Task: estimate the r²SCAN result for the (102) surface of chalcopyrite ZnGeAs2 (I-42d).
Answer: surface formation energy 0.74 J/m^2

Q: What does vdW-DF3-opt2 give for LiBeN (#129)?
A: The formation enthalpy is -1.02 eV per atom.

Q: What does DFT (r2SCAN) give for wolframite-type FeVO4 (P2/c) (start: r²SCAN)?
A: The E_g (r2SCAN starting point of G0W0) is 1.33 eV.

Q: What does r²SCAN give for HgCdS4 (#14) (carriers: holes, per-atom: 0.1)?
A: The superconducting T_c at 0.1 holes/atom (r2SCAN) is 0.5 K, the r2SCAN superconducting transition temperature from anisotropic theory with 0.1 holes per atom is 0.7 K, the electron-phonon coupling strength calculated with r2SCAN at a hole concentration of 0.1 per atom is 0.39 and the logarithmic average phonon frequency ω_log at 0.1 holes per atom in r2SCAN is 16.2 meV.

Q: What does Boltzmann equation in r2SCAN give for BaSnGeAs2 (P42mc) (temperature: 300)?
A: The average κ_L at 300 K (BTE, r2SCAN) is 0.89 W/m·K, the worst-direction phonon thermal conductivity k_ph at 300 K (Boltzmann transport, r2SCAN) is 0.84 W/m·K, the max/min LTC anisotropy at 300 K (DFT-r2SCAN + BTE) is 1.09, the mean phonon Γ/ω at 300 K (r2SCAN BTE) is 2.35 % and the ratio of coherence conductivity κ_c to total lattice thermal conductivity κ_L at 300 K (BTE with the r2SCAN functional) is 14.37 %.

Q: What does G0W0 from r2SCAN, with spin-orbit coupling where it matters, at 300 K give for ZnGeTe2 (#156)?
A: The DOS mass of holes m_dh from G0W0 quasiparticle bands is 1.40 m0.

Task: estimate the r2SCAN+rVV10 result for Cs2HgSiTe4 (#5).
Answer: V/N 40.4 Å³ per atom

Q: What does HSE give for La2ZnSnO6 (#14)?
A: The net spin moment is 0.00 Bohr magnetons per atom.